First-principles data

r2SCAN+rVV10 gives a bilayer of GaSe-type GaInSe2 (Se-Ga-In-Se from the bottom) on GaSe-type GaInSe2 (Se-In-Ga-Se from the bottom) with its upper layer shifted 1/6 of the cell's long diagonal from AbbA AccA stacking (sites lettered from the bottom, anions in capitals, AbbA BaaB is at 1/3) (remark: not checked against measurements) an energy vs. the AbbA BaaB stacking of 48.40 meV per unit cell and an interlayer distance between facing atomic planes of 3.649 angstrom.